DFT results

## InF3 surface with (01-12) orientation, reaction InCl* + 2 F* → In vacancy + InF2Cl(g) at a top In atom (originally bonded to 6 F), 1.17 nm² supercell
HSE06-D3(BJ)//r2SCAN+rVV10 results
remark: not checked against measurements
energy cost of releasing the etch product from the surface into the gas phase: 4.58 eV

## O vacancy defect near the interface of an amorphous Al2O3 film with a β-Ga2O3(-201) substrate, 6.0 Å into the β-Ga2O3 from interface 1, total charge 0, reaction: the O vacancy + H2 → 2 H on its cations
HSE06 results
remark: one path at one site in one model; the H2 is bound to the site; the start is hardly a minimum; not checked against measurements
barrier for the forward reaction: 0.01 eV
energy change of the reaction (products minus reactants): -1.82 eV

## reaction CCHCHCHC(C)CHC* + O* → CCHC(C)CHCHCC* + OH* on the Ru(0001) surface
harmonic transition-state theory on r2SCAN+rVV10//rev-vdW-DF2 results
remark: the same calculation in rev-vdW-DF2 missed its lab check on barriers
log10 of the site-normalized forward rate constant in s⁻¹ at unit coverages, 200 °C: -8.1
log10 of the site-normalized forward rate constant in s⁻¹ at unit coverages, 300 °C: -4.3
log10 of the site-normalized forward rate constant in s⁻¹ at unit coverages, 400 °C: -1.6
log₁₀(k_−1/s⁻¹), reverse step, per site with θ = 1 for each reacting adsorbate, T = 300 °C: 2.8

## single Rh adatom at an Mg-substituted A-type step of Rh(111), with every second edge atom replaced by Mg
transition-state theory on RPBE with PBEsol's prefactor results
remark: the same calculation in r2SCAN+rVV10 missed its lab check on barriers; the adatom is metastable, as it's lower once it enters or rearranges the surface; the added element's arrangement is assumed
jump rate per path over the step edge to the lower terrace at 25 °C: 4.3e-05 s⁻¹
jump rate per path over the step edge to the lower terrace at 100 °C: 0.10 s⁻¹
jump rate per path over the step edge to the lower terrace at 250 °C: 710 s⁻¹
jump rate per path over the step edge to the lower terrace at 400 °C: 97000 s⁻¹

## amorphous 4:2:3 indium-gallium-zinc oxide, Ga atom (bonded to 5 O; 3.70 Å from the defect) at interstitial H (charge -1; as H on metal; nearest metals In at 1.8 Å, In at 2.2 Å, Zn at 2.4 Å, In at 2.5 Å and In at 3.1 Å)
HSE06 on r2SCAN geometries results
remark: such values missed their lab check; a learned potential made the glass; usually not the lowest form at this charge
⁷¹Ga quadrupole coupling constant (C_Q): -21.5 MHz

## CCHCHC(ads) → 2 CHC(ads) on NbSi2(10-12) with Si termination
optB88-vdW//rev-vdW-DF2 results
remark: not checked against measurements
ΔE_r (each adsorbed species calculated separately): -0.03 eV

## neutral Hf atom interacting with a neutral Au atom in vacuum, screened-to-unscreened ratio of the internuclear potential, for the lowest state found
scalar-relativistic r2SCAN results
remark: not checked against measurements; lacks spin-orbit coupling, which matters here
Coulomb screening factor for atoms 1.8 Å apart: 0.000107
Coulomb screening factor for atoms 2 Å apart: -8.72e-06
Coulomb screening factor for atoms 2.2 Å apart: -6.67e-05

## bare, unpassivated (001) surface of the C54 polymorph of TiSi2, C atom (bonded to 2 H, C and S) of intact adsorbed BuSH, at a coverage of 0.64/nm²
r2SCAN on r2SCAN+rVV10 geometries results
remark: the thin slab distorts; the surface is metastable, as it has a lower form
ground-state QTAIM charge of C: -0.10 e
C Bader charge (core-hole state, incl. hole charge): -1.08 e
Bader electrons gained by the adsorbate upon core-hole creation (overestimates the charge transfer): 0.65

## TiAl3 (I4/mmm), Co on Al's site, the lowest of the inequivalent sites, rich limits set by the pure elements or spontaneous vacancies, ignoring other compounds
RPBE on r2SCAN geometries results
remark: not checked against measurements
solution energy of Co under Ti-rich conditions, relative to bulk Co: 0.27 eV
solution energy of Co under Al-rich conditions, relative to bulk Co: 0.79 eV

## InGaZnO4 in a low-density amorphous state at 5.24 g/cm³, Ga atom (bonded to 4 O; 3.99 Å from the defect) at an O vacancy (charge 0; the missing O was bonded to 1 In, 1 Ga and 1 Zn; nearest metals Ga at 1.5 Å, In at 1.9 Å, Zn at 3.0 Å, Zn at 3.4 Å and Zn at 3.7 Å)
r2SCAN results
remark: such values missed their lab check; a learned potential made the glass; the sign means little, as η is near 1
⁷¹Ga quadrupole coupling constant (C_Q): -17.8 MHz
quadrupole asymmetry parameter η: 0.97

## the reaction MoBr* + H* → Mo* + HBr* on Mo(321)
RPBE//rev-vdW-DF2 results
remark: this method puts whole depositions too far uphill
ΔE_r (each adsorbed species calculated separately): 2.72 eV

## conversion of [ReO3(OH)(H2O)] to [ReO3F(H2O)2] by uptake of one HF molecule in water
ωB97M-V/SMD//B3LYP-D4 with 12 explicit outer waters plus a DLPNO-CCSD(T) correction found without them results
remark: not checked against measurements, and ωB97M-V/SMD's mean absolute error on binding constants is 1.8 log units; a species may have a lower form
logarithmic equilibrium constant log K at 25 °C: 3.9

## HfZrO4 (Pc), Al at the Hf position, polar orthorhombic phase, Hf and Zr in alternate (001) planes, charge +1, spin 1, about C1 symmetry, nucleus: Zr with 7 O at 2.04 to 2.29 Å, 3.8 Å from the atom with the most spin
HSE06 results
remark: a lower, rearranged state exists; the isotropic part is numerically unsure by about 3 MHz; the isotropic part lacks core polarization
zirconium-91 principal hyperfine coupling (smallest in magnitude): 3.99 MHz
A(⁹¹Zr) principal value (middle in magnitude): 4.51 MHz
largest-magnitude principal value of the ⁹¹Zr hyperfine tensor: 4.67 MHz

## monoclinic ZrO2 (P21/c), vacancy-Ge pair (v_O–Ge_Zr), lowest-energy configuration for each charge state
DD-r2SCAN results
remark: not checked against measurements
defect relaxation volume in charge state -1 at E_F = E_VBM: 5.2 Å^3
charge-state -1 relaxation volume, Fermi level pinned to the conduction band edge: 4.9 Å^3

## amorphous Al2O3 surface at a coverage of 7.2 F atoms per nm², Mo atom (in F6Mo; bonded to 6 F, and to O of the surface) of reacted MoF6 (turned into F6MoO (with O from the slab, on Al)), at a coverage of 0.90/nm²
r2SCAN ΔSCF on r2SCAN+rVV10 geometries results
remark: its lab check passed, but had no case like this; one small patch, and a learned potential made the glass; the surface is metastable, as it has a lower form; its calibration, in a metal, may not carry over; other products may be lower; less sure, as electrons probably drifted into a level that the hole pulls down; functionals disagree widely; less sure for a transition metal in a compound
Mo 3d5/2 core-level binding energy (CLBE, from the surface's pre-adsorption vacuum level, aligned to one measured peak): 241.83 eV

## gas-phase dissociative electron attachment e⁻ + ZrCpCl → ZrCp + Cl⁻
ωB97M-V//ωB97X-D3(BJ) results
remark: not checked against measurements; a ground state's spin is unsure
E_th (thermochemical, 0 K): 2.05 eV

## NiSi (Pnma), Cu at the Si position
PBEsol + defect scattering theory results
remark: not checked against measurements
orientationally averaged specific residual resistivity (dilute limit): 5.85 μΩ cm per at.%

## dissociation of adsorbed CoH(PF3)2 into adsorbed Co(PF3)2 and H on the Co/Si-terminated CoSi(100) surface
optB88-vdW//rev-vdW-DF2 results
remark: this method puts whole depositions too far uphill; a bond is so stretched that an adsorbate may be little more than its pieces
ΔE_r (each adsorbed species calculated separately): 0.20 eV

## gaseous Rh(CH3)Cl2
ωB97M-V//ωB97X-D3(BJ) results
spin multiplicity of the ground state: 3

## Mo segregated at the Σ5 (310)[001] symmetric tilt grain boundary in fcc Cu, A = 0.81 nm² per solute
RPBE results
remark: only its sign in r2SCAN was checked against measurements
Rice-Wang embrittlement energy per solute atom, signed negative for embrittlers and positive for cohesion enhancers, solute not redistributed after cleavage: 1.22 eV

## Al,Y-codoped polar orthorhombic (Pca2_1) ZrO2 with Al on 3.12% and Y on 3.12% of the cation sites and compensating vacancies on 1.56% of the O sites, zero stress, single Zr30AlYO63 SQS, homogeneous polarization switching via Pbcm, O ions crossing the cation planes
LDA results
remark: the same calculation in r2SCAN+rVV10 missed its lab check; real films switch at far lower fields
homogeneous-switching coercive field from the path's steepest slope, forward: 12.9 MV/cm
backward-switching intrinsic E_c, from the steepest gradient of the energy–polarization path: 12.9 MV/cm

## reaction of NH2OH, via its O atom, with the Ga2O3 cluster model Ga(OH)2(H2O)-OGa(OH)2(H2O) that breaks the Ga–O bond in aqueous solution, explicit solvation by 3 further H2O, 1 mol dm⁻³ etchant, mechanism in which the metal first coordinates the new ligand
ωB97M-V/C-PCM//B3LYP-D4 results
remark: this method missed its lab check; the change with temperature is unreliable; the metal has fewer neighbors than in many solids, so may react far more easily than its film; the metal may hold too few waters; ωB97M-V's barriers on metals are below measured ones; forms with a further bridge, which can be much lower, were left out
base-10 logarithm of the per-bond Eyring rate in s⁻¹ at 80 °C and an etchant concentration of 1 mol L⁻¹: 6.2

## monoclinic HfO2 (P21/c), Ti-N pair (Ti_Hf–N_O), lowest-energy configuration for each charge state
DD-r2SCAN results
remark: the supercell may bias an open shell's anisotropy; not checked against measurements
lowest principal elastic dipole moment at charge +2 and E_F = E_v (positive sign: defect expands the lattice): -7.5 eV
intermediate principal value of the elastic dipole tensor (positive = expansive) for charge state +2, Fermi level at the VBM: -4.0 eV
highest elastic dipole principal value for the defect with charge +2, Fermi level at the top of the valence band (expansion positive): 0.9 eV

## [Ru(NH3)2(H2O)4]2+ (solvent: water), octahedral, S = 0
B3LYP-D4/C-PCM with 12 explicit outer waters results
d_av(Ru–N_ammine): 2.108 angstrom
average Ru–OH₂ bond length: 2.180 angstrom
H-bond count with outer waters (solute as donor): 11
count of accepted hydrogen bonds from outer-sphere water: 3